At the HSE06-D3(BJ)//r2SCAN+rVV10 level, the reaction Mg(HCOO)* + HCOOH(g) → Mg(HCOO)2* + H* (on O) at a top Mg atom (originally bonded to 5 O) on bare (100) facet of MgO (1.41 nm² surface cell) (remark: not checked against measurements; a state may be metastable) shows a reaction energy of the ligand's uptake of -0.84 eV. According to r2SCAN, an O atom (of a hydroxyl; neighbours Ga at 2.03 Å (which has 6 O), In at 2.18 Å (4 O), In at 2.22 Å (6 O); H at 0.971 Å; 0.97 Å from the defect) at interstitial H (charge -1; as a hydroxyl; nearest metals Ga at 2.3 Å, In at 2.5 Å, In at 2.5 Å, In at 2.8 Å and Ga at 2.9 Å) in a-InGaZnO (In:Ga:Zn = 3:1:1) (remark: such values missed their lab check; a learned potential made the glass; it may ionize in a larger cell; metals trap two of the electrons, and in HSE06 such forms are almost never as stable as charge +1; includes a lasting rearrangement of the glass) has an oxygen-17 quadrupolar coupling C_Q of -5.75 MHz and a ηQ of 0.33. According to PBEsol on r2SCAN geometries, I on Te's site at the coherent twin boundary on (111) in ZnTe (F-43m) (a rotation twin, charge +1) (remark: not checked against measurements) has a dopant segregation energy at the site closest to the fault plane, taken from the side of the polar fault with the lower dopant energy, negative values meaning segregation is favored of -0.012 eV. According to harmonic transition-state theory on rev-vdW-DF2, the reaction COOH* → CO2* + H* on Al/Ir-terminated IrAl(110) (remark: this method missed its lab check on barriers) has a log10 of the rate constant of the forward reaction in s⁻¹ at 200 °C of 5.8, a log10 of the rate constant of the forward reaction in s⁻¹ at 300 °C of 7.1, a log10 of the rate constant of the forward reaction in s⁻¹ at 400 °C of 7.9 and a log10 of the site-normalized backward rate constant in s⁻¹ at unit coverages, 300 °C of 6.2. According to LAK on r2SCAN geometries, an In atom (bonded to 5 O at 2.08 to 2.23 Å) (the higher in coupling of 2 such) in a-InGaZnO (In:Ga:Zn = 3:1:2) (non-defective cell, melt-quench realization 1) (remark: such values missed their lab check, which had only other elements; a learned potential made the glass) has an indium-115 quadrupolar coupling C_Q of 251 MHz. At the r2SCAN level, the C–H complex (Cᵢ–Hᵢ) in silicon (Si) (defect charge of +1) (remark: such values missed their lab check; one k-point can split like atoms by about 0.3 eV; the frozen core may make Si's shifts 10 to 20% too large) shows a Si 2p core-electron binding energy shift ΔCEBE referenced to defect-free bulk (initial-state model, mean of 2 atoms at a distance of 3.5 Å from the defect centre) of 0.32 eV, an initial-state ΔEB(Si 2p) w.r.t. perfect crystal (avg. of 2 atoms at r = 3.9 Å from defect center, lower-valued of 2 site types at this r) of 0.17 eV, an average initial-state Si 2p core-level shift (CLS, binding-energy scale) from pristine bulk for 2 atoms in the shell 3.9 Å from the defect center, higher in value of the shell's 2 environments of 0.48 eV, an initial-state chemical shift of the silicon 2p binding energy for one atom 4.0 Å from the centre of the defect, referenced to the perfect lattice of 0.45 eV and an initial-state chemical shift of the silicon 2p binding energy for one atom 4.9 Å from the centre of the defect, referenced to the perfect lattice of 0.40 eV. At the r2SCAN+rVV10 level, ZrCp(NMe2)3 adsorbed on bare Ru(0001) (coverage 0.99 per nm², intact) shows a distortion energy of the surface on adsorption of 0.56 eV, an energy cost of distorting the adsorbate from its free geometry to its adsorbed geometry of 1.61 eV, an interaction energy of the deformed adsorbate and surface of -5.84 eV and an E_ads,nl (nonlocal dispersion part of the adsorption energy) of -1.60 eV. According to PBE0-D3(BJ)//ωB97X-D3(BJ), gaseous Mo(CO)4(OH2) (name: aquatetracarbonylmolybdenum) (remark: not checked against measurements) has a vertical ionization energy of 7.78 eV, an adiabatic ionisation energy of 7.49 eV, an EA_v of 0.88 eV, an EA (adiabatic) of 1.22 eV and an E(neutral) − E(anion) at the anion's equilibrium geometry of 1.64 eV. According to transition-state theory on rev-vdW-DF2//r2SCAN+rVV10 (no better than guessing on published processes), the initial uptake of HfCl4 after the inhibitor thiophene (100 Pa; a layer with a one-molecule gap in each cell wherever it stays) on bare W(110) versus amorphous SiO2 with 4.1 OH per nm² (precursor at 10 Pa) (remark: this method missed its lab check on sticking probabilities; first steps on ideal surfaces, not a film's selectivity; one patch of a glass that a learned potential made; the slab has a lower form; this approach missed its lab check on selectivity; uptake on W(110) may be too high) has a log10 of the uptake rate ratio of W(110) to SiO₂ at 150 °C of 0.1 and a log10 of the uptake rate ratio of W(110) to SiO₂ at 250 °C of 0.4. According to DD-PBE0 on HSE06 geometries, the vacancy–H complex (Vac_{N}–Hᵢ) in β-silicon nitride (charge +1, spin 1/2, on the N site with 3 Si at a mean 1.73 Å, about Cs symmetry, nucleus: N with 3 Si at 1.71 to 1.75 Å, 1.71 Å from the atom with the most spin, mean of 2 alike) (remark: this charge is never the stable one) has a ¹⁴N isotropic hyperfine coupling constant of 11.4 MHz, a nitrogen-14 anisotropic hyperfine parameter (A∥ − a)/2 of 2.07 MHz, a ¹⁴N NQCC of -2.29 MHz and a local spin population from Voronoi analysis of 0.041 electrons. At the HSE06 on r2SCAN+rVV10 geometries level, brookite GeO2 (relaxed to zero stress) (remark: the same calculation in r2SCAN+rVV10 missed its lab check; the brookite cell's phonons weren't tested) shows a ΔE_tot w.r.t. the rutile-type phase of 173.1 meV per formula unit. According to PBE0-D3(BJ), the gas-phase reaction GeMe3(OiPr) → GeMe3(OH) + propene (remark: not checked against measurements) has a molar enthalpy of reaction, Δ_rH_m, at 298 K of 69.1 kJ mol⁻¹ and a reaction entropy at 298 K and 1 bar of 182 J/(mol K). At the HSE06 on r2SCAN geometries level, a Zn atom (neighbours O at 1.92, 1.93, 1.99 and 2.01 Å; nearest metal Zn at 3.00 Å; 4.71 Å from the defect) at an O vacancy holding one H (charge 0; as H on metal; the missing O was bonded to 3 In and 1 Ga; nearest metals Ga at 1.9 Å, In at 2.3 Å, In at 2.5 Å, In at 2.8 Å and In at 2.9 Å) in InGaZnO₄ (amorphous, low density, 5.53 g/cm³) (remark: not checked against measurements; a learned potential made the glass; the isotropic part lacks core polarization; this form is never the stable one in HSE06) shows an isotropic ⁶⁷Zn hyperfine coupling constant of -4.9 MHz, a ⁶⁷Zn hyperfine tensor eigenvalue closest to zero of -4.6 MHz, a principal value of A(⁶⁷Zn) with the second-largest magnitude of -4.8 MHz and a ⁶⁷Zn HFC tensor principal value of greatest magnitude of -5.3 MHz. According to HSE06 + Boltzmann transport with a constant mean free path, AgCa₂Si₃ (Fmmm) (crystal structure from r²SCAN, cell edges a, b, c in order of increasing length) (remark: the same calculation in r2SCAN missed its lab check; the mean Hall coefficient's sign depends on the scattering that is assumed; so anisotropic that a polycrystal's value can lie far from the mean) has a 295 K ordinary Hall coeff. (low field, B along a, − for electrons, + for holes) of -5.34 ×10⁻¹⁰ m³/C, a weak-field ordinary Hall coefficient at 295 K with the magnetic field along the b axis of -18.3 ×10⁻¹⁰ m³/C, a low-field ordinary Hall coefficient RH at 295 K for B ∥ c of 14.8 ×10⁻¹⁰ m³/C and a 295 K ordinary Hall coeff. (low field, avg. over directions, − for electrons, + for holes) of -2.94 ×10⁻¹⁰ m³/C. At the HSE06-D3(BJ)//r2SCAN+rVV10 level, the reaction Hf(NMe2)4 → Hf(NMe2)3* + NMe2* (dissociative adsorption) on unpassivated a-HfO₂ surface (1.19 nm² supercell) (remark: one patch of a glass that a learned potential made) shows a calculated thin-slab Eg including surface states prior to reaction of 5.28 eV, a slab HOMO energy vs. vacuum before reaction of -7.80 eV, a slab LUMO energy relative to vacuum before the reaction step of -2.52 eV and a calculated electronic gap of the thin slab model with its surface states after reaction and before any product desorbs of 3.75 eV. According to r2SCAN+rVV10, wurtzite-structure GaN with 4.17% of its cation sites occupied by La (fully relaxed, single Ga₄₆La₂N₄₈ SQS) (remark: not checked against measurements) has a unit-cell dimension a of 3.210 Å and a lattice constant c of 5.219 Å.